Computed values

N on P's site next to a vacancy of In in zinc-blende InP [F-43m] (charge -2, spin 1/2, about Cs symmetry) was studied in PBEsol on HSE06 geometries, where its net spin on all the In atoms equals 0.06 electrons, its net spin on all the N atoms equals 0.02 electrons and its net spin on all the P atoms equals 0.92 electrons.

The zinc-zinc pair (Zn_In–Zn_In) in bixbyite In2O3 (charge state -1, total spin 1/2, In sites with CN = 6 (avg. In–O 2.18 Å) and CN = 6 (avg. 2.19 Å), point group ≈ C1) was studied in r2SCAN on HSE06 geometries (remark: this charge is never the stable one), where its net spin on all the In atoms equals -0.02 electrons, its net spin on all the O atoms equals 0.98 electrons and its net spin on all the Zn atoms equals 0.04 electrons.